First-principles data

Compound	Space group	System	Theory	Remark	Result
Hf3Zr2Mn	Cmmm	-	MACE-MPA-0 (machine-learned potential)	-	cell volume per atom 20.4 Å3/atom
CeSbTe	-	film with its surfaces parallel to the (001) planes, roughly 9 angstroms thick	DFT-r2SCAN	-	net spin moment 0.30 μB/atom
Pb<sub>2</sub>HfTiO<sub>6</sub>	P-1, No. 2	N<sub>O</sub> defect (site 6 of 6), 1-in-24 replacement	DFT-HSE06	-	computed widest band gap in the vicinity of the Fermi level 1.876 eV; computed E<sub>LUMO</sub> − E<sub>HOMO</sub> 1.876 eV; net magnetic moment of the simulation cell (spin only) 1 Bohr magnetons; highest spin moment of any atom 0.697 Bohr magnetons
InGa<sub>4</sub>P<sub>4</sub>Sb	Imm2, No. 44	-	DFT-PBEsol	-	lowest zone-center optical phonon frequency (negative if imaginary) 31.03 cm⁻¹
PbMn<sub>2</sub>Br<sub>6</sub>	C2/m, No. 12	atomically thin sheet, 1-layer slab	HISS	-	computed band gap 4.45 eV
YbFe<sub>4</sub>Ge<sub>2</sub>	P4<sub>2</sub>/mnm, No. 136	-	DFT-PBEsol	-	net spin moment 0.62 μB/atom
CsLi2Br3	P-4m2	Se substituting for Br (4-fold site), 1 in 24	PET-OMat-S (machine-learned potential)	-	ΔE<sub>sub</sub> 2.57 eV
InTe	I4/mcm, No. 140	Sr<sub>In</sub> defect (4-fold site), 1-in-16 replacement	WC	doubtful: it includes the strain energy of another functional's geometry	ΔE<sub>sub</sub> -2.04 eV